DFT results

According to PBE, K₈SeO₃ (space group No. 221) has a Poisson's ratio (Hill) of 0.366.

According to LDA, NiSc (space group No. 221) ((001) plane strained biaxially by +3%, remaining dimensions unchanged) has a lowest zone-center optical phonon frequency (negative if imaginary) of 170.2 cm⁻¹.

According to MACE-MPA-0 (machine-learned potential), Pb₂SbVO₆ (space group No. 25) has a volume per atom of 15.6 Å^3/atom.

At the MACE-MPA-0 (machine-learned potential) level, wurtzite ZnS (space group P63mc) shows a formation energy of -0.81 eV atom⁻¹. Experiment gives ZnS (zinc blende, F-43m) a formation enthalpy of -49.2 kcal/mol, or -1.07 eV/atom (298 K).